Calculated properties

According to DFT (PBEsol), Pb₆S₅Se (space group No. 164) has an average volume per atom of 26.1 A^3/atom.
At the DFT (PBE) level, Fe2Co4CdSi (space group R-3m) (on the lattice of Fe2Co4ZnSi) shows a largest on-site spin moment of 2.802 μB.